Computed values

gas-phase negative ion formation via e⁻ + SiClI → SiI⁻ + Cl / B2GP-PLYP-D3(BJ)//ωB97X-D3(BJ) (remark: not checked against measurements) / thermochemical threshold at 0 K: 2.80 eV
gas-phase dissociative ionization e⁻ + Si(OH)(OtBu)2 → Si(OH)(OtBu)⁺ + OtBu + 2 e⁻ / PBE0-D3(BJ)//ωB97X-D3(BJ) (remark: not checked against measurements) / thermochemical threshold at 0 K: 11.18 eV
gas-phase dissociative ionization e⁻ + WCp(CO)2 → WCp(CO)⁺ + CO + 2 e⁻ / B2GP-PLYP-D3(BJ)//ωB97X-D3(BJ) (remark: not checked against measurements; a ground state's spin is unsure) / thermochemical threshold at 0 K: 8.99 eV
the gas-phase ion-pair formation e⁻ + VCl3I → VCl2I⁺ + Cl⁻ + e⁻ / CCSD(T)//ωB97X-D3(BJ) (remark: not checked against measurements; some of this molecule's thresholds have a large triples correction) / thermochemical threshold at 0 K: 8.44 eV
gas-phase dissociative electron attachment e⁻ + BCl2(NMe2) → BCl(NMe2) + Cl⁻ / ωB97M-V//ωB97X-D3(BJ) (remark: not checked against measurements) / thermochemical threshold at 0 K: 1.66 eV
gas-phase electron-impact dissociative ionization AsOF2 + e⁻ → F⁺ + AsOF + 2e⁻ / PBE0-D3(BJ)//ωB97X-D3(BJ) (remark: not checked against measurements) / thermochemical threshold at 0 K: 19.96 eV
the gas-phase dissociative electron attachment e⁻ + Hf(vinyl)4 → Hf(vinyl)3⁻ + C2H3 / B2GP-PLYP-D3(BJ)//ωB97X-D3(BJ) (remark: not checked against measurements) / thermochemical threshold at 0 K: 3.38 eV
GeClI2⁺ formation from gas-phase GeClI3 (e⁻ + GeClI3 → GeClI2⁺ + I + 2e⁻) / B2GP-PLYP-D3(BJ)//ωB97X-D3(BJ) (remark: not checked against measurements) / thermochemical threshold at 0 K: 10.18 eV
the gas-phase dissociative ionization e⁻ + AlH2(NEt2) → AlH2⁺ + NEt2 + 2 e⁻ / PBE0-D3(BJ)//ωB97X-D3(BJ) (remark: not checked against measurements) / thermochemical threshold at 0 K: 11.00 eV
gas-phase ion-pair formation e⁻ + GeMe3I → GeMe2I⁺ + CH3⁻ + e⁻ / CCSD(T)//ωB97X-D3(BJ) (remark: not checked against measurements) / thermochemical threshold at 0 K: 10.11 eV
gas-phase negative ion formation via e⁻ + TiH3 → TiH2⁻ + H / B2GP-PLYP-D3(BJ)//ωB97X-D3(BJ) (remark: not checked against measurements; a ground state's spin is unsure) / thermochemical threshold at 0 K: 1.96 eV
gas-phase dissociative electron attachment e⁻ + Bi(OtBu)3 → Bi(OtBu)2 + OtBu⁻ / ωB97M-V//ωB97X-D3(BJ) (remark: not checked against measurements) / thermochemical threshold at 0 K: 1.06 eV
ion-pair production in the gas phase (e + TaCl5(NH3) → NH3⁺ + TaCl5⁻ + e) / PBE0-D3(BJ)//ωB97X-D3(BJ) (remark: not checked against measurements) / thermochemical threshold at 0 K: 8.71 eV
gas-phase dissociative ionization e⁻ + HfCl3(dmp) → HfCl2(dmp)⁺ + Cl + 2 e⁻, dmp: 3-dimethylaminopropyl / B2GP-PLYP-D3(BJ)//ωB97X-D3(BJ) (remark: not checked against measurements) / thermochemical threshold at 0 K: 10.53 eV
the gas-phase dissociative ionization e⁻ + InMe2(OSiMe3) → InMe(OSiMe3) + CH3⁺ + 2 e⁻ / ωB97M-V//ωB97X-D3(BJ) (remark: not checked against measurements) / thermochemical threshold at 0 K: 12.42 eV
the gas-phase dissociative ionization e⁻ + Rh(thd)(CO) → Rh(thd) + CO⁺ + 2 e⁻, thd: 2,2,6,6-tetramethyl-3,5-heptanedionato / ωB97M-V//ωB97X-D3(BJ) (remark: not checked against measurements; a ground state's spin is unsure; spin-contaminated) / thermochemical threshold at 0 K: 16.24 eV
the gas-phase dissociative ionization e⁻ + HfCl3I → HfCl2I + Cl⁺ + 2 e⁻ / B2GP-PLYP-D3(BJ)//ωB97X-D3(BJ) (remark: not checked against measurements) / thermochemical threshold at 0 K: 18.15 eV
the gas-phase dissociative ionization e⁻ + ScH3 → ScH2⁺ + H + 2 e⁻ / r2SCAN-D4//ωB97X-D3(BJ) (remark: not checked against measurements; a ground state's spin is unsure) / thermochemical threshold at 0 K: 9.63 eV
Cl⁻ formation from gaseous ZrHCl by electron-induced ion-pair dissociation, leaving ZrH⁺ / ωB97M-V//ωB97X-D3(BJ) (remark: not checked against measurements) / thermochemical threshold at 0 K: 8.10 eV
gas-phase dissociative electron attachment e⁻ + SiH2Me → SiH2⁻ + CH3 / r2SCAN-D4//ωB97X-D3(BJ) (remark: not checked against measurements) / thermochemical threshold at 0 K: 1.54 eV
gas-phase ion-pair formation e⁻ + Cl2 → Cl⁺ + Cl⁻ + e⁻, parent molecule: chlorine / CCSD(T)//ωB97X-D3(BJ) (remark: not checked against measurements) / thermochemical threshold at 0 K: 11.74 eV
the gas-phase dissociative ionization e⁻ + BH2(OEt) → BH2 + OEt⁺ (rearranged) + 2 e⁻ / CCSD(T)//ωB97X-D3(BJ) (remark: not checked against measurements) / thermochemical threshold at 0 K: 12.34 eV
the gas-phase dissociative electron attachment e⁻ + CrOBr3 → CrOBr2⁻ + Br / B2GP-PLYP-D3(BJ)//ωB97X-D3(BJ) (remark: not checked against measurements; spin-contaminated) / thermochemical threshold at 0 K: -1.38 eV
gas-phase dissociative electron attachment e⁻ + InMe(SMe) → In(SMe)⁻ + CH3 / CCSD(T)//ωB97X-D3(BJ) (remark: not checked against measurements) / thermochemical threshold at 0 K: 0.34 eV